formula & space group & case & theory & remark & result \\
\hline
Ca$_{2}$GaN$_{3}$Sn & Cmc2$_{1}$, no. 36 & - & r2SCAN & - & mean atomic volume 14.8 Å^3/atom \\
HfScSe$_{5}$Y & P1, no. 1 & - & r2SCAN+rVV10 & - & formation enthalpy -1.86 eV/atom \\
AgCu$_{2}$O$_{4}$Sb & C2/c, no. 15 & - & r2SCAN+rVV10 & - & ρ 7.34 g cm⁻³; E$_{hull}$ (compound itself excluded from the hull) 76 meV per atom; atomization energy per atom 4.13 eV/atom \\
MgGeAs2 & I-42d & - & r2SCAN & - & mean atomic volume 24.7 Å^3/atom \\
Ba$_{3}$Ni$_{2}$O$_{5}$ & Cmcm, no. 63 & - & r2SCAN+U & - & formation enthalpy -2.14 eV/atom \\
HfFe & Pm-3m & - & r2SCAN & - & formation enthalpy -0.13 eV/atom \\
Cu$_{3}$O$_{5}$Ru & P4/nmm, no. 129 & - & r2SCAN & - & max. atomic moment 1.17 Bohr magnetons; magnetisation μ$_{0M}$ 0.00 T; min(E$_{non}$-FM) − E$_{FM}$ -26 meV per magnetic atom \\
CuHfS$_{4}$W & Imm2, no. 44 & - & r2SCAN & - & max. atomic moment 0.56 Bohr magnetons; magnetisation μ$_{0M}$ 0.00 T; abs(P(E$_{F}$)) 0.00 %; min(E$_{non}$-FM) − E$_{FM}$ -477 meV per magnetic atom \\
SbSeZn & R3m, no. 160 & - & r2SCAN+D4 & - & ρ 5.64 g cm⁻³; E$_{hull}$ (compound itself excluded from the hull) 375 meV per atom; density of states at the Fermi energy 0.20 per eV per atom \\
Mo$_{4}$N$_{5}$Y & Pca2$_{1}$, no. 29 & - & r2SCAN & - & mean atomic volume 12.1 Å^3/atom \\
NiRhAl2 & P4/mmm & - & r2SCAN & - & formation enthalpy -0.90 eV/atom \\
NiGaF5 & Pnna & - & r2SCAN+U & - & formation enthalpy -2.61 eV/atom \\
NiCo2SnO6 & R3 & - & r2SCAN+U+rVV10 & - & net magnetic moment μ 0.10 Bohr magnetons per atom \\
C$_{3}$Cr$_{2}$GaTi$_{2}$ & P6$_{3}$/mmc, no. 194 & - & PBEsol & - & max. atomic moment 0.57 Bohr magnetons; magnetisation μ$_{0M}$ 0.00 T; abs(P(E$_{F}$)) 0.00 %; min(E$_{non}$-FM) − E$_{FM}$ -8 meV per magnetic atom \\
suolunite (Ca$_{2}$Si$_{2}$O$_{5}$(OH)$_{2}$·H$_{2}$O) & Fdd2, no. 43 & - & HSE06 & - & calculated E$_{g}$ 7.07 eV \\
hieratite (F$_{6}$K$_{2}$Si) & - & (110) face & r2SCAN & - & surface energy σ 0.23 J/m^2 \\
CaN$_{3}$NbSn & Cc, no. 9 & - & r2SCAN & - & ρ 4.82 g cm⁻³; atomization energy per atom 5.12 eV/atom \\
HfN$_{3}$NiY & C2/m, no. 12 & - & r2SCAN & - & formation enthalpy -1.37 eV/atom \\
MnO$_{4}$Si & I4$_{1}$md, no. 109 & - & r2SCAN & - & ρ 4.80 g cm⁻³; E$_{hull}$ (compound itself excluded from the hull) 91 meV per atom; atomization energy per atom 5.63 eV/atom \\
CHfTi & P4/mmm, no. 123 & - & r2SCAN & - & mean atomic volume 14.8 Å^3/atom \\
Bi$_{4}$O$_{5}$S & Ccc2, no. 37 & - & r2SCAN & - & net magnetic moment μ 0.00 Bohr magnetons per atom \\
Ag$_{4}$Te$_{4}$W & P$\bar{4}$3m, no. 215 & - & r2SCAN+rVV10 & - & net magnetic moment μ 0.22 Bohr magnetons per atom \\
AlC$_{3}$N$_{5}$ & P2$_{1}$2$_{1}$2$_{1}$, no. 19 & - & r2SCAN+rVV10 & - & ρ 2.58 g cm⁻³; E$_{hull}$ (compound itself excluded from the hull) 81 meV per atom; atomization energy per atom 5.96 eV/atom \\
La$_2$TbTiO$_6$ & #14 & - & r2SCAN+U & - & mean atomic volume 14.0 Å^3/atom \\
FeO$_{5}$ScTa & P2$_{1}$/c, no. 14 & - & r2SCAN+U & - & mean atomic volume 12.9 Å^3/atom \\
Cs2InSbCl6 & Fm-3m & (110) surface & r2SCAN & - & surface energy σ 0.13 J/m^2 \\
AgAsMoS & R3m, no. 160 & - & r2SCAN+rVV10 & - & ρ 7.23 g cm⁻³; E$_{hull}$ (compound itself excluded from the hull) 106 meV per atom; atomization energy per atom 4.20 eV/atom \\
Ca4Mg3FeSi8O24 & P1 & - & r2SCAN+U & the magnetic order is undecided & max. atomic moment 3.45 Bohr magnetons; magnetisation μ$_{0M}$ 0.11 T; min(E$_{non}$-FM) − E$_{FM}$ -1 meV per magnetic atom \\
B$_{4}$MgN$_{4}$ & P$\bar{3}$m1, no. 164 & - & r2SCAN & - & G 286 GPa; Young's modulus 652 GPa \\
CaCo$_{2}$Zn$_{3}$ & P6/mmm, no. 191 & - & r2SCAN & - & formation enthalpy -0.06 eV/atom \\
CuFeGa & P6$_{3}$/mmc, no. 194 & (11$\bar{2}$4) face & r2SCAN & - & surface energy σ 1.65 J/m^2 \\
AgCuSe$_{4}$SiSr & I$\bar{4}$, no. 82 & - & DD-r2SCANH with spin-orbit coupling & - & DD-r²SCANH E$_{g}$(min. direct) − E$_{g}$(fundamental) 0.45 eV \\